Calculated properties

When TaNb₃C₄ (C2/m) is calculated with GGA-PBE, the volume is 11.3 Å3/atom.

When SrHf₅ (P2/m) (+1.5% uniaxial strain parallel to [010]) is calculated with r2SCAN meta-GGA, the volume is 25.4 Å3/atom.